Simulation summary

With DFT (r2SCAN), we obtain for monoclinic Y₄C₇ (P2₁/c, monoclinic) a root-mean-square displacement of Y along one axis at 0 K of 0.037 Å and a root-mean-square displacement of C along one axis at 0 K of 0.058 Å.
Calculations on La3SiO2N3 (Fmm2) with DFT (r2SCAN) (remark: signs depend on the cell's orientation) yield a linear electrooptic coefficient r33 (electronic only) of -0.51 pm/V, a linear electrooptic coefficient r13 (electronic only) of 0.15 pm/V, a linear electrooptic coefficient r23 (electronic only) of 0.22 pm/V, a linear electrooptic coefficient r42 (electronic only) of 0.22 pm/V and a linear electrooptic coefficient r51 (electronic only) of 0.15 pm/V.
With r²SCAN+rVV10, we obtain for tetragonal ZnAg₂GeTe₄ (I4̄, tetragonal) (T = 300 K) a lattice thermal conductivity κ_L of 1.2 W/m-K, an isotopically pure lattice thermal conductivity of 1.2 W/m-K, a lattice thermal conductivity at a grain size of 100 nm of 0.81 W/m-K, a lattice thermal diffusivity α_L of 0.92 mm²/s, a heat capacity at constant volume (C_v) of 1.34 MJ/(m³ K) and a heat-capacity-weighted phonon–phonon linewidth in per cent of frequency of 4.0.
With DFT (r2SCAN), we obtain for trigonal Pt₂TlSe₃ (P3̄m1, trigonal) a centroid of the Tl-projected phonon DOS of 52 cm-1, a centroid of the Pt-projected phonon DOS of 123 cm-1 and a centroid of the Se-projected phonon DOS of 175 cm-1.